Calculated properties

## BiIn3Te6 (space group P21/m)
r2SCAN+rVV10 results
shear modulus of elasticity: 10.9 GPa
tensile modulus: 28.5 GPa
Poisson's coefficient ν: 0.31
density: 6.66 g/cm^3
bulk modulus B: 22.7 GPa
universal anisotropy factor AU: 3.3

## barium zinc indium germanide Ba₂Zn₄In₃Ge (space group P4̄m2)
r2SCAN meta-GGA results
shear modulus of elasticity: 19.1 GPa
tensile modulus: 50.6 GPa
Poisson's coefficient ν: 0.32
density: 6.41 g/cm^3
bulk modulus B: 47.5 GPa
universal anisotropy factor AU: 0.11

## lanthanum rhodium germanide La₅RhGe₂ (space group Pbam)
r2SCAN meta-GGA results
shear modulus of elasticity: 21.6 GPa
tensile modulus: 57.0 GPa
Poisson's coefficient ν: 0.32
density: 6.69 g/cm^3
bulk modulus B: 50.0 GPa
universal anisotropy factor AU: 0.68

## Zr4MnNiP2 (space group Pm)
r2SCAN meta-GGA results
shear modulus of elasticity: 83.4 GPa
tensile modulus: 209 GPa
Poisson's coefficient ν: 0.25
density: 6.53 g/cm^3
bulk modulus B: 142 GPa
universal anisotropy factor AU: 0.19

## Ca3In (space group P63/mmc)
r2SCAN meta-GGA results
shear modulus of elasticity: 16.6 GPa
tensile modulus: 41.5 GPa
Poisson's coefficient ν: 0.25
density: 2.86 g/cm^3
bulk modulus B: 27.6 GPa
universal anisotropy factor AU: 0.85

## Ho₂Fe₂Si₂C (space group C2/m)
r2SCAN meta-GGA results
shear modulus of elasticity: 80.6 GPa
tensile modulus: 195 GPa
Poisson's coefficient ν: 0.21
density: 7.87 g/cm^3
bulk modulus B: 111 GPa
universal anisotropy factor AU: 0.43

## calcium magnesium arsenide Ca₂MgAs₂ (space group Cmc2₁)
r2SCAN+rVV10 results
shear modulus of elasticity: 31.7 GPa
tensile modulus: 78.1 GPa
Poisson's coefficient ν: 0.23
density: 3.38 g/cm^3
bulk modulus B: 46.5 GPa
universal anisotropy factor AU: 0.59

## nickel gallium silicide Ni₈Ga₂Si (space group C2/m)
r2SCAN meta-GGA results
shear modulus of elasticity: 62.7 GPa
tensile modulus: 171 GPa
Poisson's coefficient ν: 0.36
density: 8.77 g/cm^3
bulk modulus B: 206 GPa
universal anisotropy factor AU: 2.9

## TaNbSi (space group Fmmm)
r2SCAN meta-GGA results
shear modulus of elasticity: 116 GPa
tensile modulus: 296 GPa
Poisson's coefficient ν: 0.27
density: 10.3 g/cm^3
bulk modulus B: 215 GPa
universal anisotropy factor AU: 0.20

## Ba-Ag-In compound BaAg₂In₁₀ (space group Fmmm)
r2SCAN meta-GGA results
shear modulus of elasticity: 12.5 GPa
tensile modulus: 34.3 GPa
Poisson's coefficient ν: 0.37
density: 7.33 g/cm^3
bulk modulus B: 42.1 GPa
universal anisotropy factor AU: 1.3

## La-Y-Ni compound La₃YNi₂ (space group C2/m)
r2SCAN meta-GGA results
shear modulus of elasticity: 14.6 GPa
tensile modulus: 38.3 GPa
Poisson's coefficient ν: 0.31
density: 6.19 g/cm^3
bulk modulus B: 33.8 GPa
universal anisotropy factor AU: 0.44

## calcium silver rhodium fluoride CaAg₂RhF₈ (space group P2/m)
r2SCAN meta-GGA results
shear modulus of elasticity: 17.7 GPa
tensile modulus: 46.0 GPa
Poisson's coefficient ν: 0.30
density: 5.06 g/cm^3
bulk modulus B: 26.7 GPa
universal anisotropy factor AU: 3.0

## Cr3AlB4 (space group Pmmm)
r2SCAN meta-GGA results
shear modulus of elasticity: 194 GPa
tensile modulus: 451 GPa
Poisson's coefficient ν: 0.16
density: 5.38 g/cm^3
bulk modulus B: 222 GPa
universal anisotropy factor AU: 0.05

## Rb2Cd2(SO4)3 (space group P213)
r2SCAN meta-GGA results
shear modulus of elasticity: 22.2 GPa
tensile modulus: 55.6 GPa
Poisson's coefficient ν: 0.25
density: 4.04 g/cm^3
bulk modulus B: 37.3 GPa
universal anisotropy factor AU: 0.06

## Y-Ni-Cd compound Y₁₀NiCd₃ (space group P6₃/mmc)
r2SCAN meta-GGA results
shear modulus of elasticity: 28.2 GPa
tensile modulus: 71.9 GPa
Poisson's coefficient ν: 0.27
density: 5.39 g/cm^3
bulk modulus B: 52.6 GPa
universal anisotropy factor AU: 0.03

## Ca-Ni-Zn compound CaNiZn (space group C2/m)
r2SCAN meta-GGA results
shear modulus of elasticity: 25.1 GPa
tensile modulus: 65.3 GPa
Poisson's coefficient ν: 0.30
density: 4.69 g/cm^3
bulk modulus B: 54.1 GPa
universal anisotropy factor AU: 0.95